Simulation summary

At the r2SCAN on HSE06 geometries level, Cr replacing Ga in hexagonal gallium mononitride (charge 0, spin 3/2, about C1 symmetry, nucleus: Cr with 4 N at 1.95 to 1.99 Å, part of the defect and with the most spin) (remark: not checked against measurements) shows a quadrupole coupling eQVzz/h of ⁵³Cr of -24.9 MHz.
At the hybrid DFT (HSE06) level, the Al-Cr pair (Al(Si)–Cr(i)) in c-elemental silicon (charge +1, spin 2, about Cs symmetry, nucleus: Cr with 1 Al at 2.48 Å and 9 Si at 2.53 to 2.83 Å, part of the defect and with the most spin) (remark: not checked against measurements) shows a quadrupole coupling eQVzz/h of ⁵³Cr of 18.0 MHz and a field-gradient asymmetry η of 0.21.
According to r2SCAN on HSE06 geometries, Cr on Si's site in α-quartz SiO2 (P3221) (charge 0, spin 1, about C2 symmetry, nucleus: Cr with 4 O at 1.74 Å, part of the defect and with the most spin) (remark: not checked against measurements) has a quadrupole coupling eQVzz/h of ⁵³Cr of 2.23 MHz.
According to DD-PBE0 on HSE06 geometries, Cr replacing In in bixbyite diindium trioxide (charge +1, spin 1, on the In site with 6 O at a mean 2.19 Å, about C2 symmetry, nucleus: Cr with 6 O at 1.90 to 2.12 Å, part of the defect and with the most spin) (remark: not checked against measurements) has a quadrupole coupling eQVzz/h of ⁵³Cr of 24.8 MHz.